First-principles data

crystal & case & method & remark & activation barrier (from the adsorbed state) [eV] & transition-state energy (relative to the separated reactants) [eV] & reverse barrier (from the adsorbed products) [eV] & overall barrier (largest rise from any state to a later one, desorption included) [eV] \\
\hline
low-cristobalite SiO2(101) with 4.9 single silanol groups per square nanometre & reaction O-H* + Mn(MeCp)(CO)3 → O-Mn(CO)3* + MeCpH (first ligand exchange), surface supercell of 1.63 nm² & RPBE//r²SCAN+rVV10 & r2SCAN+rVV10 missed its lab check on barriers; a higher saddle may lie on the way & 2.37 & 2.57 & 0.39 & 2.57 \\